First-principles data

Calculations on PtPdMg6 (space group R-3m, rhombohedral) with r2SCAN yield an unscreened plasma frequency of 6.90 eV, a r.m.s. Fermi speed of 9.96 ×10⁵ m/s, an interconnect figure of merit ρλ of 10.7 ×10⁻¹⁶ Ω m², a lowest free-carrier plasma energy of 6.56 eV, a highest plasma frequency ωp in any direction of 7.07 eV and a product of bulk resistivity and mean free path (ρ0λ) along the optimal axis of 10.1 ×10⁻¹⁶ Ω m². With r²SCAN+rVV10, we obtain for C19H16AuClN2 (space group Cc) a m*h,∥c of 3.2 m_0, a hole effective mass along the b axis of 18 m_0 and a mh* (⊥ bc plane) of 43 m_0. With r2SCAN, we obtain for double perovskite DyBa2SbO6 a highest NQR transition frequency for O of 1.20 MHz. With r²SCAN+U+rVV10, we obtain for Cr2Cs3I9 (space group R-3c, rhombohedral) a magnitude of e²qQ/h at the Cr site of 0.018 MHz and a highest NQR transition frequency for Cr of 0.009 MHz. Calculations on C14H18Cl2N2Pd (space group P-1) with r²SCAN+rVV10 yield an electron effective mass along c of 4.5 m_0 and a me* at 27° from [110] of 49 m_0. With r2SCAN, we obtain for Ni6Fe5Mn (space group Cmmm, orthorhombic) an enthalpy of formation of -0.11 eV per atom. Calculations on Sn4Au4ZrHf2 (space group I-42m, tetragonal) with r2SCAN yield a Hf 5d electron count per atom (filled states) of 3.0, a Hf 5d-band center vs. VBM (occupied states) of -2.73 eV, a Zr 4d electron count per atom (filled states) of 3.1, a Zr 4d-band center vs. VBM (occupied states) of -2.42 eV, an Au 5d electron count per atom (filled states) of 9.4 and an Au 5d-band center vs. VBM (occupied states) of -5.69 eV. Calculations on IrY2Si3 (space group Fmmm, orthorhombic) with r2SCAN yield a shear modulus G of 74.8 GPa, a Young's modulus of 185 GPa, a Poisson's ratio of 0.24, a ρ of 6.49 g/cm3, a bulk modulus B of 112 GPa and a universal anisotropic index of 0.51. With r²SCAN+rVV10, we obtain for CsTlAgCl4 (space group Cmcm) an optical reflectivity R at 450 nm of 8 %, an optical reflectivity R at 550 nm of 4 %, an optical reflectivity R at 633 nm of 10 % and an optical reflectivity R at 650 nm of 10 %. Calculations on KCo2RhCl8 (space group R-3) with r²SCAN+U+rVV10 yield a Co magnetic moment of 2.54 μ_B and a Rh magnetic moment of 0.04 μ_B. With r²SCAN+rVV10, we obtain for C7H7BrO2 (space group P2_1, monoclinic) an effective electron mass in the b direction of 2.9 m_0, an electron effective mass along [100] of 6.1 m_0 and an effective mass of electrons along the ab-plane normal of 16 m_0. Calculations on CrO2H (space group Pmn2_1, orthorhombic) with r²SCAN+U yield a CBM effective mass of 1.90 m_0.